[r2SCAN meta-GGA] Co₄Ga₆ScTi in No. 38: average distance between Ti and its 15 nearest neighbours = 2.944 Å